Calculated properties

1. monoclinic HfO2, niobium–indium complex (NbHf–InHf), charge +1, spin 1/2, about C1 symmetry, nucleus: O with 2 Hf at 2.03 to 2.09 Å and 1 In at 2.09 Å, 2.81 Å from the atom with the most spin: r2SCAN on HSE06 geometries ¹⁷O quadrupolar coupling constant C_Q -1.65 MHz, integrated spin magnetization in the atom's Voronoi volume 0.037 electrons
2. polar orthorhombic (Pca21) Hf0.5Zr0.5O2 with Ce on 6.25% of the cation sites, clamped to the polar phase's (001) plane at +3% biaxial strain, in its own lowest orientation, one quasi-random Hf15Zr15Ce2O64 cell: DFT-PBEsol (remark: not checked against measurements) smallest pseudocubic lattice constant 4.967 Å, middle pseudocubic lattice parameter 5.213 Å, longest pseudocubic lattice parameter 5.418 Å
3. SiO2 on 4H-SiC(0001) and (000-1), C atom (bonded to 1 C at 1.47 Å and 3 Si at 1.70 to 1.97 Å; bonded to the added C; 5.5 Å into the 4H-SiC from the interface at the Si face (0001) of 4H-SiC) at interstitial C (charge -2; 6.6 Å into the 4H-SiC from the interface at the Si face (0001) of 4H-SiC) in a stack: DFT-HSE06 (remark: one small model of the interface) carbon partial atomic charge (IAO scheme, ground state) -0.98 e
4. adsorbate-free Rh(111) surface, ordered monolayer of the amine C4H11N (R-NH2 → RNH2*, R = butyl), 4.02 molecules per nm², 1 per cell: optB88-vdW on rev-vdW-DF2 geometries (remark: not checked against measurements; noisy by about 0.05 eV) work function of the surface without the monolayer 5.45 eV
5. Cu3Al [Pmmn], vacancy–oxygen complex (V_Cu–O_i), vacancy on the 2b Cu site, with the a axis shorter than b: DFT-PBEsol (remark: not checked against measurements; a lower pair with a displaced host atom isn't counted) relative formation energy of O (most stable site = 0) under extreme Cu-rich conditions, at which a native defect forms at no energy cost 0.14 eV, relative formation energy of O (most stable site = 0) under extreme Al-rich conditions, at which a native defect forms at no energy cost 0.00 eV, relative formation energy of O (most stable site = 0) at chemical potentials midway between the two limits 0.04 eV
6. β-Si3N4(0001) bearing 6.0 NH2 and 6.0 NH per nm², following the adsorption of 5.3 HF per nm², removal of one surface atom as NH3(g), 1.50 nm² cell: rev-vdW-DF2//r2SCAN+rVV10 (remark: not checked against measurements; an upper bound) ΔE_removal at the most favorable site found, with any ligands drawn from the surface 0.42 eV
7. zircon (ZrSiO4), manganese in an interstitial position (Mn_i): DFT-HSE06 d_min(Mn–O), q = +4 1.84 Å, d_min(Mn–O), q = +3 1.83 Å, d_min(Mn–O), q = +2 1.97 Å, d_min(Mn–O), q = +1 2.00 Å, d_min(Mn–O), q = 0 2.02 Å, d_min(Mn–O), q = -3 2.00 Å
8. wurtzite Zn0.67Mg0.33O doped with Al (4.17% of cation sites), charge-compensated by cation vacancies (2.08% of cation sites), stress-free, one quasi-random Zn29Mg16Al2O48 cell, lowest unconstrained path found for polarization reversal in 48 formula units: DFT-PBEsol (remark: not checked against measurements) ferroelectric switching barrier 41.1 meV per formula unit
9. crystalline Si3Ge (P-4m2) with 7.5×10²⁰ cm⁻³ of O impurities at 2.08% Si-site occupancy, ordered alloy, periodic array of neutral dopants, site beside 2 Si and 2 Ge, at the undoped r2SCAN lattice, site symmetry mm2, no spin-orbit coupling: HSE06 on r2SCAN geometries (remark: not checked against measurements) doping-induced valence band edge shift (aligned at the host cores) -0.181 eV, fraction of spectral weight preserved at the valence band edge 75 %, O contribution to the valence band maximum 1.6 %
10. N_O point defect close to the interface of amorphous Al2O3 on amorphous InGaZnO4, 2.7 Å into the amorphous InGaZnO4 from interface 2, at a site bonded to 1 Ga + 2 In + 1 Zn: DFT-HSE06 (remark: one site in one model; one charge is only metastable; the glass itself may hold the carrier; includes a wider rearrangement of the stack; this method missed its lab check) E_t − E_v (+1/0), a-InGaZnO4 2.71 eV, energy from the +1/0 transition level up to the amorphous InGaZnO4 CBM -0.08 eV, E_t − E_v (+1/0), a-Al2O3 2.60 eV, energy from the +1/0 transition level up to the amorphous Al2O3 CBM 2.83 eV
11. NiSi [Pnma], free-standing (100) slab, 1.28 nm thick,, 20 atomic layers, both faces Si-terminated and cut 0.87 Å above the next Ni layer, with 5.4 N atoms/nm² adsorbed in an ordered layer on the top face: DFT-r2SCAN (remark: not checked against measurements; partly reconstructed from the ideal cut; magnetic here, unlike the bulk, perhaps spuriously) adsorption energy per N atom relative to ½ N2 (negative = bound, no ZPE) -0.32 eV
12. transition state of the gas-phase protolysis Co(EtCp)2 + HCl → Co(EtCp)Cl + EtCpH, doublet path, step 2 of 2; EtCpH: 1-ethylcyclopentadiene: ωB97X-D3(BJ) imag. freq. (abs. value) 77 1/cm, overall charge on the first reactant's atoms by Hirshfeld (stockholder) partitioning 0.52 e, excess of spin-up over spin-down electrons on the first reactant's atoms 0.97
13. hydroxyl-covered hexagonal La2O3(0001) bearing 10.0 OH groups per square nanometer, surface O atom (bonded to H and 2 La; accepting an H bond from O, donating an H bond to O; 0.4 Å below the adsorbate-free surface's top heavy atom) beside the adsorbed product of the step OH* + H2O2 → OOH* + H2O, coverage 0.83 per nm²: r2SCAN on r2SCAN+rVV10 geometries (remark: one of several forms of this termination; the surface is metastable, as it has a lower form; the product may have lower forms; a little less sure, as it converged slowly) final-state partial charge on O from Bader analysis, including the charge of the core hole -0.86 e
14. diamond cubic Si, gallium–aluminum complex (GaSi–AlSi), net spin 0 μB at charge 0 and 1 μB at charge -1: DFT-r2SCAN (remark: such values missed their lab check) structural relaxation energy of the q = 0 state from the atomic positions of the q = -1 state 0.11 eV, Huang–Rhys factor for lattice relaxation after the charge-state change -1 → 0, evaluated in charge state 0 5.3, energy of the effective phonon mode at charge 0, 1D configuration coordinate for the 0/-1 transition 20 meV, structural relaxation energy of the q = -1 state from the atomic positions of the q = 0 state 0.17 eV, Huang–Rhys factor for lattice relaxation after the charge-state change 0 → -1, evaluated in charge state -1 6.0, energy of the effective phonon mode at charge -1, 1D configuration coordinate for the 0/-1 transition 28 meV
15. (2×1)-reconstructed Ge(100) surface with each dimer atom capped by a single H, etch step (*Ge)2(*GeH)Ge• + PF5(g) → (*Ge)2(*GeH)GeF + PF4(g) (the dangling bond taking F from PF5), 1.28 nm² cell: r2SCAN+rVV10 (remark: a state is metallic, and so sensitive to the k-mesh; other bonds change too) ZPE correction to E_a (adsorbed state → TS) -0.05 eV, ZPE correction to the transition-state energy relative to the separated reactants -0.08 eV
16. amorphous mixed oxide of indium, gallium and zinc in the atomic proportions 2:1:3, Zn atom (bonded to 4 O; 3.37 Å from the defect) at interstitial H (charge -1; as H on metal; nearest metals Zn at 1.7 Å, In at 1.8 Å, Zn at 2.7 Å, Zn at 2.8 Å and Zn at 3.0 Å): DFT-r2SCAN (remark: such values missed their lab check; a learned potential made the glass; usually not the lowest form at this charge; includes a lasting rearrangement of the glass; the sign means little, as η is near 1) ⁶⁷Zn NMR quadrupolar coupling parameter C_Q -24.3 MHz, EFG asymmetry parameter η 0.92
17. HF2⁻ attack on a Si(OH)2F-OSi(OH)3 cluster representing SiO2 with Si–O bond rupture in aqueous medium, 1 further explicit water, etchant at 1 mol/L, associative path: PBE0-D3(BJ)/SMD//B3LYP-D4 (remark: this method missed its lab check; the change with temperature is unreliable; with so few waters the barrier may be far off) log10 k (Eyring, per bond, k in s⁻¹, 80 °C, 1 M etchant) 6.1
18. chlorinated α-Al2O3(0001), with 5.1 terminal Cl and 5.1 bridging OH per nm², Ti atom (in C9H21O3Ti; bonded to 3 O, and to 3 O of the surface) of the adsorbed product of the step O-H* + Ti(OiPr)4 → O-Ti(OiPr)3* + iPrOH, coverage 0.73 per nm²: r2SCAN+rVV10 (remark: the product may have lower forms) min. Ti-O bond distance 1.75 Å, maximum Ti–O bond length 1.95 Å, minimum adsorbate–substrate bond length d(Ti–O) 2.08 Å, longest Ti–O bond length to the surface 2.23 Å, height above the topmost non-hydrogen atom of the adsorbate-free surface -1.0 Å
19. wurtzite BeO, hafnium in an interstitial position (Hf_i), in the lowest form on its migration path: DFT-r2SCAN (remark: a rival form or path lies close; not checked against measurements) relaxation volume in charge state +4 with the Fermi level at the valence band maximum 26.9 Å^3, charge-state +4 relaxation volume, Fermi level pinned to the conduction band edge 58.5 Å^3
20. thermal ALD of TaSi2 on Si-terminated TaSi2(10-12) from TaH3Cp2, then Si2H6, doses: 10 Pa for 2 s then 100 Pa for 10 s, with 5 s purges: a mean-field microkinetic model on RPBE//rev-vdW-DF2 (worse than guessing on published processes) (remark: this model missed its lab check; the model has no sink for the precursor's carbon, so any that stays limits growth; saturation is unsure, as dense layers rebuild the surface; no growth of TaSi2; that may be false, as this functional puts deposition too far uphill) net Si gain per ALD cycle at a substrate temperature of 100 °C 0.00 atoms/nm², net Ta gain per ALD cycle at a substrate temperature of 100 °C 0.00 atoms/nm², net Si gain per ALD cycle at a substrate temperature of 200 °C 0.00 atoms/nm², net Ta gain per ALD cycle at a substrate temperature of 200 °C 0.00 atoms/nm², net Si gain per ALD cycle at a substrate temperature of 300 °C 0.00 atoms/nm², net Ta gain per ALD cycle at a substrate temperature of 300 °C 0.00 atoms/nm²
21. vacant Si site near the interface between a SiO2 overlayer and Si0.75Ge0.25(001) constrained to the in-plane lattice of Si, 3.5 Å into the Si0.75Ge0.25 from interface 1, at a site bonded to 1 Ge + 3 Si: DFT-r2SCAN (remark: one site in one model; a nearby site is lower; a lower state of another sort isn't counted; includes a wider rearrangement of the stack; not converged with the cell's size; the same calculation in HSE06 missed its lab check) ε(0/-1) − E_VBM, Si0.75Ge0.25 0.24 eV, ε(-1/-2) − E_VBM, Si0.75Ge0.25 0.55 eV
22. rhombohedral LaAlO3 [R-3c], Ca on La's site next to interstitial H, charge 0, C1 symmetry, local vibrational mode: the highest of 3, mainly a stretch of O-H: DFT-r2SCAN KE(defect H)/KE(mode) 0.94, fraction of the mode's kinetic energy on one O atom 0.99 Å from the defect H atom 0.06, angle of the mode eigenvector to the crystallographic c axis at the defect's hydrogen atom 42 deg
23. GaAs [F-43m], Be on Ga's site at the As core of the perfect 60° dislocation, Burgers vector 1/2⟨110⟩, line along ⟨110⟩, glide plane (111), core structure: glide set, with a 5/7 ring and a single period, one defect per 16.0 Å of line: DFT-r2SCAN nearest-neighbour distance of Be in the bulk, charge state -1 2.29 Å, Lowdin charge of Be, bulk defect in charge state -1 1.36 e
24. formation of MoO(GeH2Cl)Cl3 from MoOCl4 and GeH2 via gas-phase insertion: ωB97X-D3(BJ) Hirshfeld (stockholder) charge of molybdenum in the product 0.70 e, Hirshfeld (stockholder) charge of germanium in the product 0.21 e